When the bound Cl–vacancy pair, with the vacancy on the Al site, in tetragonal AlTiN2 (space group No. 141) (Cl surrounded by 6 N, 3 Ti and 1 Al, one Ti atom leaving its own site for an Al site) is calculated with RPBE on rescaled r²SCAN geometries (remark: not checked against measurements; the small cell strains the interstitial, raising its energy; the lone vacancy reconstructs, with one Ti atom moved from its own site to a site of Al), the interstitial Cl–vacancy binding energy without zero-point correction (positive = attractive) is 1.34 eV and the energy released when the vacancy captures an interstitial Cl atom (positive if exothermic, with r²SCAN zero-point correction) is 1.33 eV.
When the bound Cl–vacancy pair, with the vacancy on the Ti site, in tetragonal Ti2N (space group No. 136) (Cl coordinated by 5 Ti and 4 N) is calculated with RPBE on rescaled r²SCAN geometries (remark: not checked against measurements; the lowest interstitial has a host atom off its site, which may take a high barrier to reach; in the undisturbed crystal it would dissolve less, bind to vacancies more strongly and perhaps move faster), the interstitial Cl–vacancy binding energy without zero-point correction (positive = attractive) is 2.43 eV and the energy released when the vacancy captures an interstitial Cl atom (positive if exothermic, with r²SCAN zero-point correction) is 2.44 eV.
When Cl trapped at a vacancy of Hf in HfN (space group Fm-3m) (Cl next to 6 N and 4 Hf) is calculated with r²SCAN+rVV10 on rescaled r²SCAN geometries (remark: not checked against measurements; the small cell strains the interstitial, raising its energy), the interstitial Cl–vacancy binding energy without zero-point correction (positive = attractive) is 4.09 eV and the energy released when the vacancy captures an interstitial Cl atom (positive if exothermic, with r²SCAN zero-point correction) is 4.10 eV.